First-principles data

crystal	space group	system	theory	lowest optical-branch frequency at the BZ center (negative for an imaginary mode) [cm⁻¹]
molybdenum diphosphide	Cmc21	-1.5% uniaxial strain along [100], other dimensions held	PBEsol	218.3
YZn2Ga2	I4/mmm	-	r2SCAN	76.71